Simulation summary

Task: estimate the r2SCAN meta-GGA result for platinum.
Answer: density of states within about 0.2 eV of the Fermi level 1.746 states/eV per atom, mean Fermi velocity 4.385 10⁵ m/s, shear modulus (Hill average) 49.88 GPa, Young's modulus (Hill average) 141.0 GPa, elastic constant C11 330.3 GPa and elastic constant C12 243.9 GPa
Measurements on it find a shear modulus of 62 GPa, a Young's modulus of 170 GPa (fcc, 293 K), a C11 of 347 GPa (cubic, single crystal, 298 K) and a C12 of 250.7 GPa (single crystal, 300 K).